| crystal | symmetry | case | functional | remark | result |
|---|---|---|---|---|---|
| LuPdSn | P-62m, #189 | crystal structure from r2SCAN | r2SCAN + spin-orbit coupling | - | ρ₀λ product along a (constant mean free path approximation) 44.8 ×10⁻¹⁶ Ω m²; ρ₀λ product along c (constant mean free path approximation) 11.2 ×10⁻¹⁶ Ω m²; resistivity × mean free path (constant MFP, based on direction-averaged conductivity) 22.3 ×10⁻¹⁶ Ω m² |
| La$_{7}$Pt$_{3}$ | P6$_{3}$mc, #186 | crystal structure from r2SCAN | HSE06 | - | ρ₀λ product along a (constant mean free path approximation) 39.5 ×10⁻¹⁶ Ω m²; ρ₀λ product along c (constant mean free path approximation) 27.5 ×10⁻¹⁶ Ω m²; resistivity × mean free path (constant MFP, based on direction-averaged conductivity) 34.5 ×10⁻¹⁶ Ω m² |
| CaGa | Cmcm, #63 | r²SCAN meta-GGA geometry, axes labelled b, c, a from longest to shortest | PBEsol | the lattice has imaginary phonons at 295 K in one or more functionals | ρ₀λ product along a (constant mean free path approximation) 9.57 ×10⁻¹⁶ Ω m²; (ρ₀λ)_b, constant mean free path 32.0 ×10⁻¹⁶ Ω m²; ρ₀λ product along c (constant mean free path approximation) 27.6 ×10⁻¹⁶ Ω m²; resistivity × mean free path (constant MFP, based on direction-averaged conductivity) 17.4 ×10⁻¹⁶ Ω m² |
| CsCl-type LiHg | - | crystal structure from r2SCAN | HSE06 | - | ρ₀λ figure of merit in the constant-mean-free-path approximation 9.13 ×10⁻¹⁶ Ω m² |
| LiIr | P-6m2, #187 | crystal structure from r2SCAN | r2SCAN | - | ρ₀λ product along a (constant mean free path approximation) 5.35 ×10⁻¹⁶ Ω m²; ρ₀λ product along c (constant mean free path approximation) 963 ×10⁻¹⁶ Ω m²; resistivity × mean free path (constant MFP, based on direction-averaged conductivity) 8.00 ×10⁻¹⁶ Ω m² |
| HfPtAl | P-62m, #189 | crystal structure from r2SCAN | HSE06 | - | ρ₀λ product along a (constant mean free path approximation) 26.8 ×10⁻¹⁶ Ω m²; ρ₀λ product along c (constant mean free path approximation) 8.75 ×10⁻¹⁶ Ω m²; resistivity × mean free path (constant MFP, based on direction-averaged conductivity) 15.9 ×10⁻¹⁶ Ω m² |
| YNi$_{2}$Si$_{2}$ | I4/mmm, #139 | - | RPBE | not checked against measurements | ρ₀λ product along a (constant mean free path approximation) 12.2 ×10⁻¹⁶ Ω m²; ρ₀λ product along c (constant mean free path approximation) 8.13 ×10⁻¹⁶ Ω m²; ρλ averaged over directions at constant λ 10.4 ×10⁻¹⁶ Ω m² |
| β-MgAgSb | - | crystal structure from r2SCAN | r2SCAN | - | ρ₀λ product along a (constant mean free path approximation) 68.4 ×10⁻¹⁶ Ω m²; ρ₀λ product along c (constant mean free path approximation) 76.6 ×10⁻¹⁶ Ω m²; resistivity × mean free path (constant MFP, based on direction-averaged conductivity) 71.0 ×10⁻¹⁶ Ω m² |
| full-Heusler Ni2HfSn | Fm-3m | r2SCAN structure | LAK | - | ρ₀λ figure of merit in the constant-mean-free-path approximation 14.3 ×10⁻¹⁶ Ω m² |
| 9R Li | - | crystal structure from r2SCAN | HSE06 | - | ρ₀λ product along a (constant mean free path approximation) 9.94 ×10⁻¹⁶ Ω m²; ρ₀λ product along c (constant mean free path approximation) 9.65 ×10⁻¹⁶ Ω m²; resistivity × mean free path (constant MFP, based on direction-averaged conductivity) 9.84 ×10⁻¹⁶ Ω m² |
| orthorhombic NiSi | Pnma, #62 | - | RPBE | not checked against measurements | ρ₀λ product along a (constant mean free path approximation) 10.5 ×10⁻¹⁶ Ω m²; (ρ₀λ)_b, constant mean free path 13.0 ×10⁻¹⁶ Ω m²; ρ₀λ product along c (constant mean free path approximation) 15.0 ×10⁻¹⁶ Ω m²; ρλ averaged over directions at constant λ 12.6 ×10⁻¹⁶ Ω m² |
| Zr$_{5}$ZnSn$_{3}$ | P6$_{3}$/mcm, #193 | crystal structure from r2SCAN | LAK | - | ρ₀λ product along a (constant mean free path approximation) 39.5 ×10⁻¹⁶ Ω m²; ρ₀λ product along c (constant mean free path approximation) 11.3 ×10⁻¹⁶ Ω m²; resistivity × mean free path (constant MFP, based on direction-averaged conductivity) 21.6 ×10⁻¹⁶ Ω m² |